Relaxed structures from a DFT study of interstitial H in amorphous In-Mg oxide (In:Mg = 5:1)

They can include metastable forms and reference structures, such as a clean host or a free molecule. Learned potentials proposed many of the starting structures, and made any amorphous part.

A periodic cell (HIn50Mg10O85, charge -1), relaxed in HSE06:
146
Lattice="12.4123 0 0 0 12.4123 0 0 0 12.4123" pbc="T T T"
In 11.48 2.42 0.127
Mg 2.212 5.156 0.212
O 5.64 10.173 0.154
O 7.233 0.339 0.271
O 5.11 2.819 0.503
Mg 9.367 7.96 0.752
In 3.664 11.099 0.761
O 7.009 4.758 0.915
In 10.101 11.46 0.862
In 3.056 2.21 1.006
O 12.376 11.399 1.056
O 3.833 5.765 1.181
O 9.583 5.924 1.248
In 5.743 6.588 1.334
O 0.896 1.951 1.411
O 2.139 9.572 1.54
O 7.556 7.84 1.61
In 8.895 3.648 1.68
O 10.306 9.437 1.748
In 11.621 5.687 1.8
In 12.398 9.369 1.801
O 11.044 3.505 1.885
O 1.257 4.935 2.049
In 6.336 9.55 2.088
O 8.033 10.75 2.051
O 2.972 0.295 2.324
In 7.656 0.345 2.376
O 7.462 2.362 2.43
In 5.767 3.622 2.4
In 0.925 0.115 2.523
O 9.82 0.339 2.499
O 4.631 10.649 2.543
O 12.163 7.497 2.694
O 3.634 3.336 2.805
Mg 8.254 6.248 2.799
O 4.89 7.968 2.808
In 3.004 5.639 3.025
In 0.436 3.283 3.163
O 6.269 5.643 3.244
In 3.208 9.089 3.266
In 9.031 9.352 3.421
O 8.755 4.535 3.704
O 0.246 10.95 3.892
In 4.266 12.105 3.932
O 12.353 1.368 3.952
O 9.321 7.399 3.951
O 11.698 4.983 4.081
O 2.135 7.459 4.065
O 6.963 9.29 4.183
In 10.827 12.164 4.212
O 6.443 12.341 4.232
Mg 5.944 7.559 4.471
O 5.785 3.093 4.633
In 12.371 6.893 4.663
O 3.137 10.528 4.788
In 3.67 3.182 4.95
O 3.647 5.323 4.912
O 9.564 10.679 4.902
O 1.475 3.296 5.16
In 10.135 4.076 5.189
In 7.174 4.492 5.223
O 3.891 1.095 5.298
In 6.628 1.452 5.704
O 7.024 6.49 5.692
In 7.391 10.665 5.712
O 8.37 2.679 5.776
In 1.348 10.707 5.789
In 3.002 7.057 5.996
In 9.045 7.273 5.989
O 11.024 0.306 6.145
In 0.247 1.755 6.08
O 11.232 7.996 6.064
O 4.863 8.071 6.155
O 1.028 6.266 6.5
O 11.031 2.973 6.641
O 9.388 5.375 6.646
O 8.527 9.106 6.624
O 7.907 0.032 6.787
O 1.446 0.176 6.822
Mg 10.305 9.985 6.821
O 2.192 8.889 6.862
O 3.562 3.161 7.092
In 9.496 1.356 7.157
In 1.825 4.364 7.164
O 12.266 10.294 7.217
In 3.472 0.943 7.337
In 5.82 6.482 7.442
O 6.592 4.445 7.531
In 0.322 8.173 7.535
O 6.248 10.418 7.544
O 5.658 1.334 7.564
O 3.789 5.953 7.624
In 4.282 9.557 7.594
O 0.824 2.656 8.046
O 3.454 11.372 8.148
Mg 7.804 9.265 8.418
In 8.54 4.782 8.457
O 7.507 7.155 8.469
In 0.186 11.986 8.534
Mg 6.638 12.249 8.523
In 5.211 3.15 8.61
O 10.886 0.765 8.776
O 9.116 2.781 8.805
O 9.707 9.895 8.834
In 11.267 2.969 8.911
O 1.713 4.874 9.212
O 4.221 8.174 9.264
O 3.621 1.741 9.375
O 12.252 7.74 9.435
O 10.698 5.009 9.48
In 3.396 6.175 9.656
O 8.169 0.075 9.872
Mg 9.967 11.691 9.933
O 4.825 4.735 9.97
In 1.822 2.608 10.073
In 3.393 12.068 10.139
O 1.369 0.378 10.18
In 0.155 5.836 10.22
O 11.873 10.869 10.171
O 6.937 9.283 10.253
O 5.54 12.003 10.265
O 6.56 2.599 10.385
Mg 8.472 1.958 10.521
O 7.968 5.19 10.477
In 10.873 9.047 10.465
In 7.593 7.287 10.553
O 12.268 2.942 10.72
In 4.964 8.868 11.076
O 2.022 6.581 11.215
O 9.552 7.489 11.269
O 3.028 10.287 11.273
In 7.328 11.09 11.34
In 6.157 4.369 11.488
In 9.851 5.23 11.493
Mg 0.116 12.024 11.549
O 9.375 10.464 11.615
In 5.641 1.213 11.666
O 5.865 6.925 11.654
O 10.806 0.557 11.908
O 2.459 3.431 11.861
In 1.927 8.579 11.9
O 9.415 3.178 12.044
O 11.872 5.439 12.128
O 3.677 0.509 12.166
O 12.333 8.722 12.17
H 3.71 8.106 12.342

A periodic cell (HIn50Mg10O85, charge -1), relaxed in r2SCAN:
146
Lattice="12.4123 0 0 0 12.4123 0 0 0 12.4123" pbc="T T T"
In 11.458 2.367 0.124
O 5.521 10.087 0.11
Mg 2.16 5.285 0.186
O 7.17 0.328 0.277
O 5.073 2.781 0.533
Mg 9.441 7.944 0.76
In 3.565 10.993 0.77
O 6.955 4.784 0.934
In 10.13 11.428 0.893
In 3.015 2.218 1.02
O 12.389 11.366 1.049
O 3.796 5.836 1.144
O 9.57 5.9 1.246
In 5.721 6.629 1.328
O 0.858 1.899 1.388
O 7.591 7.848 1.595
In 8.89 3.622 1.708
O 2.128 9.657 1.677
In 11.609 5.661 1.816
In 0.045 9.297 1.761
O 10.333 9.445 1.79
O 11.037 3.478 1.886
O 1.246 4.941 2.037
O 8.04 10.74 1.991
In 6.322 9.546 2.057
In 7.643 0.333 2.37
O 2.977 0.364 2.361
O 7.426 2.356 2.426
In 5.752 3.652 2.447
O 9.825 0.395 2.454
O 4.649 10.682 2.541
In 0.941 0.073 2.553
O 12.116 7.474 2.706
O 3.61 3.386 2.807
Mg 8.239 6.253 2.807
O 4.858 7.986 2.804
In 2.984 5.691 3.007
In 0.452 3.279 3.162
O 6.265 5.71 3.264
In 3.208 9.121 3.349
In 9.018 9.32 3.418
O 8.718 4.528 3.698
In 4.291 12.135 3.924
O 12.329 1.385 3.963
O 9.324 7.367 3.991
O 0.257 10.981 3.957
O 11.681 4.963 4.077
O 2.073 7.492 4.101
O 6.956 9.269 4.166
In 10.814 12.203 4.201
O 6.482 12.332 4.233
Mg 5.905 7.532 4.473
O 5.791 3.154 4.645
In 12.304 6.896 4.682
O 3.665 5.37 4.886
O 3.218 10.556 4.883
O 9.53 10.719 4.851
In 3.667 3.226 4.957
O 1.478 3.318 5.165
In 10.113 4.047 5.17
O 4.007 1.138 5.304
In 7.176 4.541 5.31
In 6.591 1.466 5.703
In 7.377 10.685 5.682
O 8.354 2.686 5.792
O 6.982 6.544 5.766
In 1.397 10.736 5.83
In 2.959 7.064 6.013
In 9.011 7.3 6.05
In 0.225 1.779 6.087
O 11.184 8.034 6.089
O 4.818 8.08 6.136
O 10.982 0.266 6.178
O 0.944 6.281 6.531
O 9.34 5.35 6.61
O 8.576 9.179 6.642
O 11.005 2.967 6.664
O 7.902 0.041 6.803
O 1.416 0.228 6.797
Mg 10.318 10.144 6.771
O 2.205 8.887 6.963
O 3.562 3.132 7.107
In 9.474 1.364 7.181
In 1.853 4.401 7.203
O 12.279 10.308 7.232
In 3.452 0.981 7.332
In 5.762 6.543 7.539
In 0.287 8.186 7.527
O 6.277 10.437 7.53
O 5.666 1.334 7.591
O 6.553 4.49 7.579
O 3.614 5.816 7.578
In 4.313 9.584 7.598
O 0.828 2.68 8.059
O 3.317 11.424 8.05
Mg 7.869 9.304 8.426
In 8.522 4.857 8.484
O 7.677 7.116 8.473
Mg 6.651 12.261 8.52
In 5.213 3.133 8.634
In 0.245 11.95 8.559
O 10.933 0.718 8.828
O 9.118 2.808 8.829
O 9.785 10.063 8.845
In 11.268 2.977 8.916
O 4.68 7.728 9.05
O 1.695 4.831 9.309
O 3.64 1.725 9.435
O 10.671 5.058 9.485
O 12.364 7.818 9.521
H 4.426 10.04 9.465
In 3.397 6.126 9.66
O 8.142 0.125 9.893
O 4.792 4.682 10.018
Mg 9.933 11.832 10.009
In 1.838 2.615 10.107
In 3.394 11.973 10.102
O 1.381 0.379 10.187
In 0.137 5.813 10.237
O 7.064 9.31 10.247
O 12.322 10.547 10.27
O 5.537 12.01 10.262
O 6.525 2.572 10.407
Mg 8.421 2.006 10.536
O 7.899 5.161 10.546
In 10.682 9.077 10.487
In 7.495 7.253 10.573
O 12.256 2.946 10.733
In 4.974 8.963 10.82
In 1.262 8.843 11.054
O 2.06 6.822 11.164
O 9.478 7.462 11.26
O 2.903 10.082 11.291
In 7.307 11.101 11.364
In 6.09 4.294 11.544
In 9.821 5.224 11.517
O 9.401 10.506 11.591
Mg 0.192 12.006 11.576
In 5.55 1.182 11.666
O 5.704 7.098 11.668
O 10.831 0.47 11.812
O 2.435 3.503 11.898
O 9.399 3.144 12.053
O 11.886 5.419 12.138
O 3.58 0.407 12.15
O 12.019 8.561 12.219

A periodic cell (HIn50Mg10O85, charge -1), relaxed in HSE06:
146
Lattice="12.4123 0 0 0 12.4123 0 0 0 12.4123" pbc="T T T"
In 11.463 2.368 0.12
O 5.507 10.065 0.113
Mg 2.174 5.275 0.187
O 7.131 0.288 0.302
O 5.064 2.768 0.524
Mg 9.409 7.927 0.778
In 3.568 10.975 0.755
O 6.924 4.782 0.922
In 10.149 11.42 0.899
In 3.009 2.206 1.018
O 12.393 11.352 1.062
O 3.776 5.872 1.166
O 9.564 5.885 1.251
In 5.714 6.624 1.34
O 0.853 1.898 1.395
O 7.57 7.84 1.615
In 8.896 3.644 1.703
In 0.048 9.273 1.721
O 2.128 9.653 1.676
In 11.611 5.659 1.806
O 10.332 9.429 1.78
O 11.035 3.482 1.87
O 1.237 4.927 2.045
O 8.029 10.731 2.011
In 6.316 9.551 2.064
In 7.649 0.33 2.375
O 2.966 0.364 2.359
O 7.445 2.358 2.393
In 5.753 3.63 2.427
O 9.82 0.342 2.481
O 4.644 10.688 2.53
In 0.939 0.076 2.557
O 12.131 7.464 2.696
O 3.623 3.38 2.794
Mg 8.229 6.255 2.821
O 4.883 8.001 2.824
In 2.97 5.667 3.014
In 0.428 3.275 3.163
O 6.261 5.681 3.264
In 3.21 9.115 3.334
In 9.017 9.341 3.415
O 8.72 4.532 3.709
In 4.282 12.132 3.916
O 12.324 1.39 3.96
O 9.299 7.393 3.985
O 0.27 11.02 3.988
O 11.669 4.969 4.08
O 2.095 7.485 4.098
O 6.965 9.3 4.19
In 10.83 12.189 4.22
O 6.473 12.36 4.229
Mg 5.929 7.569 4.494
O 5.779 3.132 4.633
In 12.333 6.887 4.671
In 3.654 3.208 4.943
O 3.633 5.346 4.886
O 3.2 10.554 4.851
O 9.55 10.703 4.871
O 1.47 3.31 5.158
In 10.1 4.085 5.198
O 3.956 1.124 5.292
In 7.138 4.542 5.268
In 6.601 1.474 5.705
In 7.407 10.689 5.706
O 8.331 2.722 5.81
O 6.989 6.529 5.766
In 1.41 10.754 5.841
In 2.974 7.061 6.009
In 9.016 7.302 6.031
In 0.222 1.787 6.087
O 11.215 8.023 6.071
O 10.978 0.303 6.172
O 4.828 8.073 6.16
O 0.967 6.281 6.518
O 9.38 5.391 6.649
O 10.997 2.974 6.656
O 8.588 9.162 6.66
O 7.906 0.062 6.796
O 1.402 0.233 6.823
Mg 10.335 10.099 6.782
O 2.216 8.888 6.953
O 3.557 3.13 7.093
In 9.477 1.385 7.173
In 1.863 4.402 7.2
O 12.29 10.309 7.231
In 3.45 0.982 7.324
In 5.762 6.541 7.547
In 0.307 8.185 7.51
O 6.295 10.437 7.532
O 5.661 1.343 7.578
O 6.54 4.498 7.586
O 3.619 5.819 7.577
In 4.331 9.58 7.616
O 3.358 11.431 8.044
O 0.812 2.704 8.051
Mg 7.872 9.297 8.438
In 8.504 4.86 8.473
O 7.647 7.114 8.492
Mg 6.643 12.27 8.521
In 5.199 3.134 8.626
In 0.221 11.954 8.565
O 10.922 0.724 8.828
O 9.126 2.825 8.818
In 11.27 2.993 8.914
O 9.787 10.051 8.858
O 4.67 7.717 9.066
O 1.691 4.836 9.303
O 3.618 1.731 9.414
O 10.692 5.059 9.498
O 12.386 7.823 9.499
H 4.441 10.037 9.473
In 3.398 6.111 9.654
O 8.138 0.134 9.904
O 4.785 4.667 10.024
Mg 9.925 11.834 10.007
In 1.827 2.613 10.105
In 3.394 11.981 10.095
O 1.381 0.368 10.18
In 0.146 5.827 10.236
O 7.074 9.311 10.261
O 12.31 10.554 10.264
O 5.534 12.02 10.264
O 6.518 2.564 10.41
Mg 8.419 2.026 10.512
O 7.912 5.162 10.537
In 10.681 9.088 10.504
In 7.5 7.25 10.581
O 12.252 2.926 10.728
In 4.99 8.954 10.82
In 1.272 8.839 11.017
O 2.065 6.816 11.149
O 9.472 7.472 11.276
O 2.894 10.083 11.273
In 7.306 11.106 11.357
In 6.099 4.284 11.53
In 9.829 5.223 11.505
O 9.403 10.529 11.597
Mg 0.193 11.998 11.576
In 5.553 1.173 11.677
O 5.726 7.103 11.682
O 10.848 0.472 11.842
O 2.424 3.489 11.902
O 9.402 3.155 12.051
O 11.877 5.442 12.13
O 3.585 0.391 12.15
O 12.044 8.571 12.188

A periodic cell (HIn50Mg10O85, charge -1), relaxed in r2SCAN:
146
Lattice="12.4123 0 0 0 12.4123 0 0 0 12.4123" pbc="T T T"
In 11.474 2.416 0.11
O 7.26 0.411 0.195
Mg 2.164 5.277 0.202
O 5.471 10.168 0.231
O 5.095 2.737 0.529
Mg 9.382 7.962 0.767
In 3.505 11.003 0.834
In 10.182 11.472 0.837
O 6.933 4.82 0.907
O 0.01 11.405 0.928
In 3.026 2.23 1.034
O 3.82 5.75 1.151
O 9.562 5.917 1.249
In 5.679 6.643 1.319
O 0.863 1.942 1.38
O 2.098 9.553 1.54
O 7.51 7.86 1.585
In 8.921 3.688 1.703
O 10.27 9.491 1.748
In 11.626 5.704 1.804
In 12.397 9.36 1.773
O 11.057 3.519 1.879
O 7.923 10.752 1.969
O 1.257 4.951 2.051
In 6.211 9.543 2.148
In 7.66 0.389 2.3
O 2.96 0.339 2.365
O 9.819 0.402 2.402
O 7.467 2.421 2.388
In 5.764 3.659 2.436
In 0.894 0.111 2.499
O 12.104 7.512 2.706
O 4.473 10.602 2.695
O 3.634 3.374 2.822
Mg 8.218 6.274 2.81
O 4.71 7.957 2.854
In 3.026 5.672 3.029
In 0.45 3.301 3.177
O 6.256 5.706 3.247
In 2.972 9.125 3.391
In 8.95 9.399 3.393
O 8.748 4.564 3.731
O 0.062 10.949 3.712
O 9.302 7.442 3.926
In 4.385 12.21 3.937
O 12.322 1.394 3.954
O 6.502 0.089 4.088
O 11.688 4.969 4.094
O 2.047 7.335 4.121
O 6.896 9.245 4.202
In 10.752 12.2 4.174
Mg 5.868 7.434 4.443
O 5.807 3.118 4.662
In 12.359 6.877 4.679
O 3.751 5.356 4.922
O 9.449 10.738 4.878
In 3.679 3.221 4.98
H 4.964 9.948 5.058
O 1.482 3.327 5.187
In 10.149 4.037 5.205
O 3.8 1.137 5.287
In 7.209 4.5 5.306
In 1.435 10.615 5.574
O 4.793 10.761 5.558
In 6.662 1.449 5.701
O 7.038 6.511 5.722
O 8.419 2.653 5.789
In 7.274 10.604 5.803
In 3.009 7.029 6.044
In 9.06 7.282 5.975
O 11.007 0.244 6.144
In 0.28 1.716 6.074
O 4.882 8.032 6.142
O 11.211 7.968 6.088
O 9.366 5.348 6.641
O 1.014 6.259 6.589
O 1.481 0.107 6.733
O 11.056 2.928 6.676
O 8.57 9.117 6.676
Mg 10.317 10.088 6.739
O 7.883 0.005 6.797
O 2.267 8.889 6.892
O 3.574 3.148 7.139
O 12.306 10.269 7.092
In 9.506 1.309 7.177
In 1.843 4.369 7.219
In 3.473 0.927 7.346
In 5.828 6.527 7.484
In 0.345 8.2 7.517
In 4.354 9.647 7.515
O 5.653 1.301 7.562
O 6.613 4.446 7.556
O 3.791 5.915 7.673
O 6.367 10.35 7.779
O 0.872 2.629 8.061
O 3.404 11.378 8.205
In 8.558 4.791 8.498
O 7.542 7.142 8.543
Mg 7.896 9.247 8.504
In 0.297 11.861 8.469
In 5.223 3.149 8.614
Mg 6.638 12.22 8.554
O 10.982 0.65 8.788
O 9.147 2.741 8.847
O 9.824 10.012 8.842
In 11.295 2.918 8.913
O 4.345 8.187 9.175
O 1.778 4.854 9.3
O 3.685 1.726 9.455
O 10.687 5.03 9.473
O 12.41 7.8 9.513
In 3.463 6.238 9.72
O 8.139 0.095 9.877
Mg 9.931 11.796 9.94
O 4.856 4.747 9.995
O 1.365 0.417 10.131
In 1.873 2.639 10.096
In 0.172 5.787 10.214
O 12.401 10.525 10.213
In 3.348 12.029 10.169
O 5.51 11.863 10.311
O 6.521 2.532 10.384
O 7.058 9.294 10.372
O 7.909 5.14 10.537
In 10.738 9.049 10.49
Mg 8.436 1.958 10.585
In 7.444 7.215 10.641
O 12.291 2.99 10.72
In 4.978 9.077 10.931
In 1.319 8.839 11.087
O 2.071 6.811 11.206
O 3.011 10.078 11.212
O 9.454 7.466 11.264
In 7.367 11.101 11.408
In 6.088 4.246 11.545
In 9.838 5.245 11.499
Mg 0.158 12.049 11.473
In 5.543 1.141 11.639
O 5.606 7.121 11.648
O 9.459 10.527 11.554
O 10.814 0.535 11.756
O 2.466 3.503 11.896
O 9.418 3.174 12.05
O 11.895 5.441 12.126
O 3.571 0.41 12.183
O 12.032 8.592 12.206

A periodic cell (HIn50Mg10O85, charge -1), relaxed in HSE06:
146
Lattice="12.4123 0 0 0 12.4123 0 0 0 12.4123" pbc="T T T"
In 11.479 2.412 0.101
O 7.224 0.372 0.215
Mg 2.182 5.271 0.197
O 5.442 10.146 0.246
O 5.083 2.736 0.521
Mg 9.355 7.948 0.788
In 3.505 10.999 0.843
In 10.204 11.467 0.841
O 6.897 4.826 0.892
O 0.01 11.394 0.936
In 3.019 2.219 1.032
O 3.795 5.797 1.174
O 9.557 5.9 1.252
In 5.672 6.643 1.336
O 0.859 1.935 1.387
O 7.495 7.856 1.608
O 2.096 9.577 1.582
In 8.93 3.708 1.692
In 12.403 9.341 1.75
O 10.273 9.48 1.742
In 11.63 5.697 1.784
O 11.057 3.522 1.858
O 7.908 10.747 2.005
O 1.247 4.932 2.053
In 6.205 9.551 2.164
In 7.663 0.392 2.299
O 7.484 2.433 2.344
O 2.953 0.338 2.364
O 9.81 0.352 2.422
In 5.768 3.645 2.421
In 0.896 0.105 2.501
O 12.114 7.493 2.689
O 4.474 10.616 2.704
O 3.649 3.369 2.81
Mg 8.212 6.275 2.824
O 4.738 7.982 2.87
In 3.004 5.653 3.035
In 0.427 3.289 3.173
O 6.255 5.689 3.249
In 2.984 9.135 3.409
In 8.95 9.415 3.39
O 8.752 4.563 3.742
O 0.071 10.965 3.723
O 12.318 1.389 3.948
O 9.286 7.461 3.92
In 4.379 12.214 3.946
O 6.468 0.165 4.047
O 11.683 4.961 4.098
O 2.062 7.335 4.118
O 6.911 9.267 4.229
In 10.765 12.175 4.183
Mg 5.893 7.459 4.449
O 5.798 3.114 4.658
In 12.389 6.86 4.659
O 3.712 5.333 4.919
O 9.471 10.71 4.899
In 3.669 3.207 4.968
H 5.011 9.975 5.055
O 1.472 3.309 5.179
In 10.143 4.062 5.228
O 3.756 1.13 5.286
In 7.19 4.496 5.277
In 1.442 10.616 5.583
O 4.841 10.775 5.568
In 6.664 1.454 5.696
O 7.055 6.498 5.714
O 8.402 2.672 5.801
In 7.303 10.578 5.844
In 3.025 7.022 6.043
In 9.079 7.281 5.957
O 10.998 0.266 6.133
In 0.271 1.712 6.067
O 11.245 7.937 6.066
O 4.893 8.028 6.152
O 1.041 6.245 6.576
O 11.048 2.926 6.667
O 9.389 5.375 6.668
O 8.593 9.09 6.706
O 7.879 0.012 6.779
O 1.464 0.106 6.755
Mg 10.328 10.067 6.756
O 2.274 8.87 6.898
O 3.566 3.155 7.127
O 12.311 10.26 7.094
In 9.504 1.318 7.162
In 1.83 4.353 7.206
In 3.47 0.927 7.343
O 5.65 1.317 7.549
In 5.848 6.519 7.467
In 0.359 8.187 7.498
In 4.365 9.643 7.521
O 6.615 4.448 7.56
O 3.829 5.933 7.673
O 6.381 10.345 7.793
O 0.854 2.639 8.056
O 3.445 11.388 8.205
In 8.553 4.781 8.49
Mg 7.895 9.239 8.526
In 0.279 11.862 8.472
In 5.205 3.156 8.604
O 7.503 7.157 8.565
Mg 6.625 12.23 8.553
O 10.971 0.649 8.779
O 9.155 2.747 8.832
In 11.295 2.919 8.909
O 9.821 10.007 8.864
O 4.298 8.218 9.208
O 1.772 4.86 9.281
O 3.661 1.73 9.43
O 10.702 5.024 9.476
O 0.009 7.801 9.492
In 3.462 6.237 9.699
O 8.136 0.108 9.879
Mg 9.925 11.802 9.939
O 4.838 4.736 10.002
O 1.369 0.404 10.127
In 1.864 2.635 10.093
In 0.178 5.795 10.204
O 12.395 10.528 10.2
In 3.353 12.03 10.169
O 5.512 11.888 10.316
O 6.51 2.534 10.388
O 7.048 9.298 10.395
O 7.921 5.147 10.521
In 10.736 9.062 10.509
Mg 8.428 1.981 10.556
O 12.288 2.972 10.713
In 7.444 7.217 10.651
In 1.328 8.835 11.039
In 4.971 9.061 10.956
O 2.075 6.805 11.183
O 2.996 10.083 11.22
O 9.445 7.477 11.281
In 7.366 11.111 11.388
In 6.086 4.245 11.532
In 9.842 5.246 11.483
Mg 0.164 12.035 11.473
O 9.458 10.55 11.561
In 5.547 1.142 11.653
O 5.625 7.123 11.665
O 10.835 0.535 11.779
O 2.452 3.489 11.898
O 9.423 3.184 12.041
O 11.882 5.467 12.107
O 3.578 0.4 12.185
O 12.064 8.611 12.18
